First-principles data

HSE06 predicts that tetragonal Ca2Sb (space group P4/nmm, No. 129) has a D(E) averaged from about 0.2 eV below to about 0.2 eV above E_F of 0.812 states/eV per atom.

WC predicts that cubic In3Ga (space group Pm-3m, No. 221) has a D(E) averaged from about 0.2 eV below to about 0.2 eV above E_F of 0.463 states/eV per atom.

r2SCAN gives orthorhombic Sn2SeTe (space group Pmmn, No. 59) (on the lattice of Pb2SeTe) a D(E) averaged from about 0.2 eV below to about 0.2 eV above E_F of 0.063 states/eV per atom.

PBEsol predicts that corundum V2O3 (space group R-3c, No. 167) (-2% biaxial strain in the (11-20) plane) has a D(E) averaged from about 0.2 eV below to about 0.2 eV above E_F of 0.354 states/eV per atom, a spin polarisation near the Fermi level of 36.32 %, a highest spin magnetic moment among all atomic sites of 0.841 Bohr magnetons, a strain-induced change in total energy of 10.04 meV atom⁻¹ and an average in-plane stress (σ_xx + σ_yy)/2 (tensile > 0) of -8.370 GPa. In the lab, unstrained V2O3 (R-3c) shows an ordered moment of 1.2 μB (for V).

PBEsol gives tetragonal FePtNi (space group I4mm, No. 107) (+2.4% biaxial strain in the (110) plane, other dimensions held) a D(E) averaged from about 0.2 eV below to about 0.2 eV above E_F of 0.805 states/eV per atom, a ⟨v_F⟩ of 4.053 10⁵ m/s, a spin polarisation near the Fermi level of -49.15 %, a highest spin magnetic moment among all atomic sites of 2.883 Bohr magnetons, a strain-induced change in total energy of 20.71 meV atom⁻¹ and an average in-plane stress (σ_xx + σ_yy)/2 (tensile > 0) of 10.42 GPa.

rVV10 predicts that monoclinic Sn2Cd2STe2Se (space group Pm, No. 6) has a D(E) averaged from about 0.2 eV below to about 0.2 eV above E_F of 0.198 states/eV per atom.

LDA predicts that rhombohedral MgSi2 (space group R-3m, No. 166) has a D(E) averaged from about 0.2 eV below to about 0.2 eV above E_F of 0.270 states/eV per atom and a ⟨v_F⟩ of 7.995 10⁵ m/s.

PBEsol predicts that hexagonal CuYGe (space group P63mc, No. 186) (on the lattice of CuYSn) has a D(E) averaged from about 0.2 eV below to about 0.2 eV above E_F of 0.163 states/eV per atom.

HISS predicts that orthorhombic Fe2Co (space group Cmmm, No. 65) has a D(E) averaged from about 0.2 eV below to about 0.2 eV above E_F of 0.232 states/eV per atom, a spin polarisation near the Fermi level of -23.76 % and a highest spin magnetic moment among all atomic sites of 3.313 Bohr magnetons.

r2SCAN gives tetragonal Ti6In2C (space group P4/mmm, No. 123) a D(E) averaged from about 0.2 eV below to about 0.2 eV above E_F of 1.067 states/eV per atom.

r2SCAN gives rhombohedral ZnZr2N (space group R-3m, No. 166) a D(E) averaged from about 0.2 eV below to about 0.2 eV above E_F of 0.463 states/eV per atom, a ⟨v_F⟩ of 4.006 10⁵ m/s, an intraband plasma frequency ω_p (isotropic average) of 3.917 eV, a basal-plane Drude plasma energy ħω_p of 4.156 eV, an ω_p ∥ c of 3.389 eV and an orientationally averaged ρλ figure of merit of 15.71 10⁻¹⁶ Ω m².

PBEsol predicts that tetragonal HfGaSe (space group P4/nmm, No. 129) has a D(E) averaged from about 0.2 eV below to about 0.2 eV above E_F of 0.443 states/eV per atom, a G_VRH of 52.67 GPa, a Young's modulus E in the Hill approximation of 137.6 GPa, a c11 of 161.3 GPa, a c12 of 137.5 GPa and a c13 of 66.42 GPa.